Ni2Si (Pnma), B_i migration, at the highest saddle for diffusion within the (100) plane, B next to 4 Ni and 2 Si by r2SCAN meta-GGA -> energy ħω of the lower of the two B modes transverse to the diffusion path (frozen lattice) 72 meV, upper local-mode energy ħω_⊥ of boron transverse to the path (frozen host) 109 meV
IrO2 (P42/mnm), B_i migration, at the highest saddle for diffusion in three dimensions, B next to 2 O, host Ir displaced off the lattice sites by r2SCAN meta-GGA -> energy ħω of the lower of the two B modes transverse to the diffusion path (frozen lattice) 102 meV, upper local-mode energy ħω_⊥ of boron transverse to the path (frozen host) 128 meV
Ti2N (P42/mnm), B trapped at a vacancy of Ti, B next to 1 N by r2SCAN meta-GGA -> lowest of the three local vibrational mode energies of B (host atoms fixed) 55 meV, second-lowest of the three local vibrational mode energies of B (host atoms fixed) 57 meV, ħω_max of the three B modes (fixed host) 78 meV